Calculated properties

Task: estimate the DFT-r2SCAN result for AgBe₁₅Ge₁₆P₃₂ (P-4).
Answer: ΔH$_f$ -0.30 eV/atom

Q: What does r2SCAN+rVV10 give for orthorhombic Cd$_4$Te$_3$S(010) surface (Pmm2)?
A: The depth of the conduction band minimum below the vacuum level in semilocal DFT is 4.44 eV and the ionization potential (semilocal DFT) is 5.43 eV.

Task: estimate the DFT-r2SCAN result for CdAlSbS (Pca21).
Answer: cell volume per atom 27.1 Å³/atom

Task: estimate the DFT-r2SCAN result for Ba2NiWO6 (Fm-3m).
Answer: maximum magnetic moment on an individual atom 1.68 μB, volume magnetization μ$_{0M}$ 0.00 T and ferromagnetic stabilization energy relative to the lowest competing magnetic order -21 meV per magnetic atom
Measurements on Ba2NiWO6 (Fm-3m) find an ordered moment of 2.3 μB (perovskite, for Ni, neutron diffraction).

Task: estimate the the study of a defect (r2SCAN+rVV10, against HSE06's band edges) result for interstitial Ga in Ga4SbAs3 (P-43m).
Answer: mid-gap defect formation energy in the most favourable chemical-potential limit 2.15 eV and interstitial formation energy at mid-gap (elemental reference) 2.15 eV

Q: What does r2SCAN+rVV10 give for monoclinic AgCuGa$_2$Te$_2$Se$_2$(110) surface (C2)?
A: The surface energy per unit area is 0.44 J/m².

Task: estimate the r2SCAN+U result for monoclinic TiV$_3$O$_9$ (Cc).
Answer: shear modulus G 29 GPa and tensile modulus 71 GPa

Task: estimate the HSEsol result for triclinic Mg$_8$Hg$_3$SnSe$_{12}$ (P1).
Answer: cell volume per atom 27.0 Å³/atom

Q: What does DFT-PBEsol give for the (10-11) surface of Zr2PbC (P63/mmc)?
A: The surface energy per unit area is 1.77 J/m².

Q: What does r2SCAN+rVV10 give for La₅AuTe₄ (I4/m)?
A: The volumetric mass density is 7.03 g cm⁻³, the E$_{hull}$ (compound itself excluded from the hull) is 7 meV atom⁻¹, the cohesive energy is 5.11 eV/atom and the density of states at the Fermi level is 0.41 per eV per atom.

Task: estimate the r2SCAN+rVV10 result for monoclinic Ce$_4$OsIr (C2/c).
Answer: cell volume per atom 24.6 Å³/atom

Q: What does r2SCAN+rVV10 give for orthorhombic YOsB$_4$ (Pbam)?
A: The ΔH$_f$ is -0.64 eV/atom.

Q: What does DFT-r2SCAN give for hexagonal vanadium monoselenide (VSe) (P6$_3$/mmc)?
A: The net spin moment is 0.00 μB/atom.

Task: estimate the r2SCAN+rVV10 result for tetragonal YNiBN(001) surface (P4/nmm) (spin-unpolarized).
Answer: work function φ 2.31 eV

Q: What does DFT-r2SCAN give for tetragonal BaSrO$_2$(100) surface (I4$_1$/amd)?
A: The IP is 3.24 eV.

Task: estimate the DFT-PBEsol result for A15 Mo$_3$Ir.
Answer: ΔH$_f$ -0.10 eV/atom

Task: estimate the DFT-r2SCAN result for the (110) face of cubic barium bismuthate (BaBiO$_3$) (Pm-3m).
Answer: work function φ 4.57 eV

Task: estimate the DFT-r2SCAN result for hexagonal LaZnSn (P6$_3$/mmc).
Answer: lowest antisite pair formation energy 1.16 eV

Task: estimate the DFT-r2SCAN result for triclinic MnTaO$_4$ (P-1).
Answer: volumetric mass density 7.55 g cm⁻³, E$_{hull}$ (compound itself excluded from the hull) 0 meV atom⁻¹ and cohesive energy 6.43 eV/atom

Task: estimate the r2SCAN with spin-orbit coupling result for tetragonal CdZnTe$_2$ (I-42d).
Answer: r2SCAN overall share of valence-band-edge spins along a single axis 50 %, r2SCAN spin splitting at the conduction band minimum 0.000 meV, linear spin-splitting coefficient at the conduction band minimum (r2SCAN) 0.01 eV Å, proportion of Rashba-type spin texture at the CB edge calculated with r²SCAN 0.00 % and r2SCAN VBM valley splitting 0.000 meV

Q: What does r2SCAN+rVV10 give for cubic MgPd$_2$Sb (Fm-3m) (face: (1 1 1), rich: Sb)?
A: The minimum surface energy over (111) terminations at the highest allowed antimony chemical potential is 0.70 J/m² and the electron work function of the energetically most favourable (111) termination at the antimony-rich extreme is 4.96 eV.

Task: estimate the DFT-r2SCAN result for orthorhombic BaCu$_2$S$_2$.
Answer: volumetric mass density 5.67 g cm⁻³, E$_{hull}$ (compound itself excluded from the hull) 9 meV atom⁻¹ and cohesive energy 4.27 eV/atom

Q: What does DFT-r2SCAN give for the neutral Zr vacancy in cubic Zr$_3$SnO$_8$ (P-43m) (Zr-rich chemical potentials)?
A: The formation energy is 14.87 eV.

Q: What does r2SCAN, against HSE06's band edges give for a Co-for-Al substitution in orthorhombic Al$_2$HfO$_5$ (Cmcm)?
A: The donor ionization energy ΔE$_D$ from the conduction band edge is 4.66 eV, the E$_A$ − E$_V$ is 2.76 eV and the deepest defect level measured from the nearest band edge is 2.76 eV.